DFT results

| Formula | Space group | Functional | Result |
|---|---|---|---|
| Sc2Fe2Ge2C | C2/m | DFT (r2SCAN) | bulk resistivity times mean free path along the axis where the product is largest 43.3 ×10⁻¹⁶ Ω m² |
| Sc2Fe9Al8 | R-3m | DFT (r2SCAN) | elastic tensor component C11 289 GPa; elastic tensor component C12 75.9 GPa; elastic tensor component C13 26.0 GPa; elastic tensor component C33 276 GPa; elastic tensor component C44 63.6 GPa; elastic tensor component C14 -0.3 GPa |
| Sr2Ru2P2N | C2/m | DFT (r2SCAN) | strontium electric field gradient (Vzz) 2.45 ×10²¹ V/m²; asymmetry parameter η of the Sr EFG tensor 0.04; abs(CQ) for Sr 18.1 MHz; max. NQR freq. (Sr) 3.02 MHz; ruthenium electric field gradient (Vzz) 1.75 ×10²¹ V/m²; asymmetry parameter η of the Ru EFG tensor 0.83 |
| MnP2O6 | C2/c | r2SCAN+U | splitting between the top valence band and the next same-spin band 0.00 eV |
| HoPdSn | P-62m | DFT (r2SCAN) | Bader partial charge averaged over Ho sites 1.60 e; Bader partial charge averaged over Pd sites -1.31 e; Bader partial charge averaged over Sn sites -0.29 e |
| Ni6AlSb | P4/mmm | DFT (r2SCAN) | aluminum electric field gradient (Vzz) -0.15 ×10²¹ V/m²; asymmetry parameter η of the Al EFG tensor 0.00; abs(CQ) for Al 0.548 MHz; max. NQR freq. (Al) 0.164 MHz; antimony electric field gradient (Vzz) 4.34 ×10²¹ V/m²; asymmetry parameter η of the Sb EFG tensor 0.00 |
| WMo14Cr | P4/mmm | DFT (r2SCAN) | shear modulus G 126 GPa; modulus of elasticity 326 GPa; Poisson's ratio (μ) 0.29; density 10.6 g/cm3; bulk modulus 261 GPa; universal anisotropy factor AU 0.24 |
| Cu2UO2(PO4)2 | C2/m | DFT (r2SCAN) | elastic tensor component C11 124 GPa; elastic tensor component C12 92.9 GPa; elastic tensor component C13 58.2 GPa; elastic tensor component C22 203 GPa; elastic tensor component C23 57.9 GPa; elastic tensor component C33 172 GPa |
| Fe3SnGe2 | P6/mmm | DFT (r2SCAN) | abs(CQ) for Ge 71.9 MHz; max. NQR freq. (Ge) 12.0 MHz |
| MnGe6Se8 | R-3 | r2SCAN+rVV10 | dNN(Ge–Se) 2.51 Å; dNN(Mn–Se) 2.55 Å |
| Hf2Ni9Ga | P4/mmm | DFT (r2SCAN) | E_form -0.4 eV/atom |
| Rb2CeU2S6 | C2/m | r2SCAN+rVV10 | Bader partial charge averaged over Rb sites 0.82 e; Bader partial charge averaged over Ce sites 1.87 e; Bader partial charge averaged over U sites 2.04 e; Bader partial charge averaged over S sites -1.27 e |
| Ba3SrMo4O16 | P1 | DFT (r2SCAN) | B/G ratio 2.38; longitudinal elastic wave velocity (vl) 4.58 km s⁻¹; S-wave velocity VS 2.38 km s⁻¹; average sound velocity 2.66 km s⁻¹; θD 313 K; minimum lattice thermal conductivity 0.81 W m⁻¹ K⁻¹ |
| Ca2GaGe | P2_1/m | DFT (r2SCAN) | electronic DOS at the Fermi energy 0.37 per eV per atom |
| Tl2TeF | C2/m | r2SCAN + SOC | VB spin splitting 0.00 meV; valence-band linear Rashba/Dresselhaus spin-splitting coefficient 0.00 eV Å; spin-orbit-induced spin splitting in the conduction band 0.00 meV; conduction-band spin-splitting coefficient α 0.00 eV Å |
| RaSn3S4 | Pm | r2SCAN+rVV10 | E_form -0.9 eV/atom |